Formula	Symmetry	Case	Functional	Remark	Result
3C-SiC	-	nitrogen-hydrogen pair (N_C–H_i), charge-state-specific ground-state geometry	hybrid DFT (HSE06)	not checked against measurements	defect relaxation volume for q = 0 -0.5 Å^3; biaxial strain coefficient of the defect formation energy ((001) plane, tensile positive), lowest value over all orientations, charge state 0 6 meV/%; maximum dE_f/dε over defect orientations for biaxial tensile strain in the (001) plane, charge state 0 16 meV/%; lowest slope of formation energy vs. tensile strain among defect orientations, uniaxial stress along [110], charge 0 -6 meV/%; highest slope of formation energy vs. tensile strain among defect orientations, uniaxial stress along [110], charge 0 23 meV/%
Si-I	-	aluminum-nitrogen pair (AlSi–NSi), charge-state-specific ground-state geometry	DFT (r2SCAN)	-	defect relaxation volume for q = 0 -22.0 Å^3; strain derivative of the formation energy in charge state 0 under tensile biaxial strain in the (001) plane 169 meV/%; lowest slope of formation energy vs. tensile strain among defect orientations, uniaxial stress along [110], charge 0 76 meV/%; highest slope of formation energy vs. tensile strain among defect orientations, uniaxial stress along [110], charge 0 82 meV/%
monoclinic HfO2	P21/c	interstitial Ni, in the lowest form on its migration path	hybrid DFT (HSE06)	not checked against measurements	defect relaxation volume for q = 0 4.7 Å^3